formula & symmetry & system & theory & bulk modulus [GPa] \\
\hline
Ba2Ag2BiSb & P-6m2 & 1 + 1 superlattice & PET-MAD-S 1.6 (machine-learned potential) & 38 \\